First-principles data

Task: estimate the r2SCAN meta-GGA result for V₆RhSn (Pm3̄, no. 200).
Answer: reflectance (λ = 450 nm) 61 %, reflectance (λ = 550 nm) 64 %, reflectance (λ = 633 nm) 66 % and reflectance (λ = 650 nm) 66 %

Task: estimate the r2SCAN meta-GGA result for Ca₆Mg₂N (Fm3̄m, no. 225).
Answer: reflectance (λ = 450 nm) 48 %, reflectance (λ = 550 nm) 53 %, reflectance (λ = 633 nm) 59 % and reflectance (λ = 650 nm) 61 %

Q: What does r2SCAN+rVV10 give for Ba2SrBi2 (P4/mbm)?
A: The reflectance (λ = 450 nm) is 41 %, the reflectance (λ = 550 nm) is 38 %, the reflectance (λ = 633 nm) is 36 % and the reflectance (λ = 650 nm) is 35 %.

Task: estimate the r2SCAN meta-GGA result for La2InAl (Imm2).
Answer: reflectance (λ = 450 nm) 62 %, reflectance (λ = 550 nm) 62 %, reflectance (λ = 633 nm) 62 % and reflectance (λ = 650 nm) 62 %

Q: What does r2SCAN meta-GGA give for Y₃RhPd₂In₃ (P6̄2m, no. 189)?
A: The reflectance (λ = 450 nm) is 48 %, the reflectance (λ = 550 nm) is 43 %, the reflectance (λ = 633 nm) is 47 % and the reflectance (λ = 650 nm) is 48 %.

Task: estimate the r2SCAN meta-GGA result for Ba₂MgCu₃As₄ (P4̄m2, no. 115).
Answer: reflectance (λ = 450 nm) 37 %, reflectance (λ = 550 nm) 34 %, reflectance (λ = 633 nm) 30 % and reflectance (λ = 650 nm) 29 %

Q: What does r2SCAN meta-GGA give for Zr₄C₂SbP (P6̄m2, no. 187)?
A: The reflectance (λ = 450 nm) is 40 %, the reflectance (λ = 550 nm) is 48 %, the reflectance (λ = 633 nm) is 56 % and the reflectance (λ = 650 nm) is 56 %.

Task: estimate the r2SCAN+rVV10 result for Sr₈P₅Te (I4̄, no. 82).
Answer: reflectance (λ = 450 nm) 36 %, reflectance (λ = 550 nm) 25 %, reflectance (λ = 633 nm) 21 % and reflectance (λ = 650 nm) 20 %

Task: estimate the r2SCAN meta-GGA result for Zr₂Pd₂Ga₃ (C2/m, no. 12).
Answer: reflectance (λ = 450 nm) 46 %, reflectance (λ = 550 nm) 51 %, reflectance (λ = 633 nm) 54 % and reflectance (λ = 650 nm) 54 %

Q: What does r2SCAN meta-GGA give for Ni3CuGa2 (P4/mmm)?
A: The reflectance (λ = 450 nm) is 47 %, the reflectance (λ = 550 nm) is 54 %, the reflectance (λ = 633 nm) is 59 % and the reflectance (λ = 650 nm) is 60 %.

Task: estimate the r2SCAN meta-GGA result for Ru₅PtGa₆ (Immm, no. 71).
Answer: reflectance (λ = 450 nm) 43 %, reflectance (λ = 550 nm) 41 %, reflectance (λ = 633 nm) 34 % and reflectance (λ = 650 nm) 33 %

Task: estimate the r2SCAN meta-GGA result for La₂Ni₄GaGe₃ (P4̄m2, no. 115).
Answer: reflectance (λ = 450 nm) 40 %, reflectance (λ = 550 nm) 47 %, reflectance (λ = 633 nm) 52 % and reflectance (λ = 650 nm) 53 %

Q: What does r2SCAN meta-GGA give for V₂Mo (C2/m, no. 12)?
A: The reflectance (λ = 450 nm) is 55 %, the reflectance (λ = 550 nm) is 60 %, the reflectance (λ = 633 nm) is 60 % and the reflectance (λ = 650 nm) is 60 %.

Q: What does r2SCAN meta-GGA give for Cu4In3Sn (Pmm2)?
A: The reflectance (λ = 450 nm) is 75 %, the reflectance (λ = 550 nm) is 75 %, the reflectance (λ = 633 nm) is 73 % and the reflectance (λ = 650 nm) is 73 %.

Task: estimate the r2SCAN meta-GGA result for Ba₂Cu₃ (R3̄m, no. 166).
Answer: reflectance (λ = 450 nm) 40 %, reflectance (λ = 550 nm) 40 %, reflectance (λ = 633 nm) 47 % and reflectance (λ = 650 nm) 48 %

Task: estimate the r2SCAN meta-GGA result for SrIrZn2Ga (P4/mmm).
Answer: reflectance (λ = 450 nm) 43 %, reflectance (λ = 550 nm) 37 %, reflectance (λ = 633 nm) 37 % and reflectance (λ = 650 nm) 36 %

Task: estimate the r2SCAN meta-GGA result for Mn₂Fe (Cmcm, no. 63).
Answer: reflectance (λ = 450 nm) 50 %, reflectance (λ = 550 nm) 52 %, reflectance (λ = 633 nm) 56 % and reflectance (λ = 650 nm) 56 %

Task: estimate the r2SCAN+rVV10 result for BaGe2Te4 (I4/m).
Answer: reflectance (λ = 450 nm) 39 %, reflectance (λ = 550 nm) 37 %, reflectance (λ = 633 nm) 32 % and reflectance (λ = 650 nm) 32 %

Task: estimate the r2SCAN meta-GGA result for Ir₅Zn₂GeB₂ (P4/mbm, no. 127).
Answer: reflectance (λ = 450 nm) 46 %, reflectance (λ = 550 nm) 48 %, reflectance (λ = 633 nm) 48 % and reflectance (λ = 650 nm) 48 %

Task: estimate the r2SCAN meta-GGA result for CaLa₂Ni (Cmcm, no. 63).
Answer: reflectance (λ = 450 nm) 51 %, reflectance (λ = 550 nm) 57 %, reflectance (λ = 633 nm) 56 % and reflectance (λ = 650 nm) 56 %

Q: What does r2SCAN+rVV10 give for Nb₂PdSe₄S₂ (C2/m, no. 12)?
A: The reflectance (λ = 450 nm) is 39 %, the reflectance (λ = 550 nm) is 38 %, the reflectance (λ = 633 nm) is 38 % and the reflectance (λ = 650 nm) is 37 %.

Q: What does r2SCAN meta-GGA give for Zr₂Ir₃Si₅ (Ibam, no. 72)?
A: The reflectance (λ = 450 nm) is 45 %, the reflectance (λ = 550 nm) is 48 %, the reflectance (λ = 633 nm) is 48 % and the reflectance (λ = 650 nm) is 48 %.

Task: estimate the r2SCAN meta-GGA result for SmPtGe₂ (Immm, no. 71).
Answer: reflectance (λ = 450 nm) 47 %, reflectance (λ = 550 nm) 47 %, reflectance (λ = 633 nm) 49 % and reflectance (λ = 650 nm) 50 %

Task: estimate the r2SCAN meta-GGA result for LaNiP (I4₁md, no. 109).
Answer: reflectance (λ = 450 nm) 39 %, reflectance (λ = 550 nm) 45 %, reflectance (λ = 633 nm) 48 % and reflectance (λ = 650 nm) 48 %

Q: What does r2SCAN meta-GGA give for Sr₂Pd₄AsP₃ (P4̄m2, no. 115)?
A: The reflectance (λ = 450 nm) is 31 %, the reflectance (λ = 550 nm) is 59 %, the reflectance (λ = 633 nm) is 63 % and the reflectance (λ = 650 nm) is 65 %.

Q: What does r2SCAN meta-GGA give for Pt₉CuSn₂ (P4/mmm, no. 123)?
A: The reflectance (λ = 450 nm) is 58 %, the reflectance (λ = 550 nm) is 65 %, the reflectance (λ = 633 nm) is 66 % and the reflectance (λ = 650 nm) is 66 %.

Q: What does r2SCAN meta-GGA give for Ba₃CaPt (Pm3̄m, no. 221)?
A: The reflectance (λ = 450 nm) is 21 %, the reflectance (λ = 550 nm) is 59 %, the reflectance (λ = 633 nm) is 63 % and the reflectance (λ = 650 nm) is 65 %.

Q: What does r2SCAN meta-GGA give for BaMg₄Ag₄ (I4/m, no. 87)?
A: The reflectance (λ = 450 nm) is 67 %, the reflectance (λ = 550 nm) is 70 %, the reflectance (λ = 633 nm) is 71 % and the reflectance (λ = 650 nm) is 72 %.

Q: What does r2SCAN meta-GGA give for Sc5GaGe2 (I4/mcm)?
A: The reflectance (λ = 450 nm) is 44 %, the reflectance (λ = 550 nm) is 41 %, the reflectance (λ = 633 nm) is 48 % and the reflectance (λ = 650 nm) is 50 %.

Q: What does r2SCAN meta-GGA give for V₂Pd₂C (R3̄m, no. 166)?
A: The reflectance (λ = 450 nm) is 60 %, the reflectance (λ = 550 nm) is 62 %, the reflectance (λ = 633 nm) is 61 % and the reflectance (λ = 650 nm) is 60 %.

Q: What does r2SCAN meta-GGA give for La₂NiPt₃Sb₄ (P4̄m2, no. 115)?
A: The reflectance (λ = 450 nm) is 45 %, the reflectance (λ = 550 nm) is 49 %, the reflectance (λ = 633 nm) is 52 % and the reflectance (λ = 650 nm) is 52 %.

Q: What does r2SCAN meta-GGA give for ScBe₅ (P6/mmm, no. 191)?
A: The reflectance (λ = 450 nm) is 43 %, the reflectance (λ = 550 nm) is 46 %, the reflectance (λ = 633 nm) is 48 % and the reflectance (λ = 650 nm) is 47 %.